- NV$_{2}$ [I4$_{1}$/amd], (110) slab, 5.6 Å thick film: PBEsol surface energy 3.07 J/m2
- AgAuPt$_{2}$ [C2/m], (010) slab, 7.0 Å thick film: PBEsol surface energy 1.81 J/m2
- TaW [Cmmm], (010) slab, 11.6 Å thick film: PBE surface energy 2.72 J/m2
- TiSb2 [I4/mcm], (101) surface, 6.5 Å film: PET-OMAD-S (machine-learned potential) surface energy 1.00 J/m2
- GeSiTi [F222], (110) slab, 6.4 Å thick film: PET-OMat-S (machine-learned potential) surface energy 1.47 J/m2
- C$_{3}$Si$_{5}$ [R3m], (11$\bar{2}$0) slab, 4.8 Å thick film: r2SCAN (remark: doubtful: it includes the strain energy of another functional's geometry) surface energy 1.55 J/m2
- rock-salt NaCl [Fm-3m], (001) surface, 11.2 Å film: r2SCAN surface energy 0.20 J/m2 [observed: surface energy 0.3 J/m² ((001) face, extrapolated to 0 K, cleavage or contact angle)]
- rock-salt NTi, (001) slab, 4.2 Å thick film: PBEsol (remark: doubtful: it includes the strain energy of another functional's geometry) surface energy 1.65 J/m2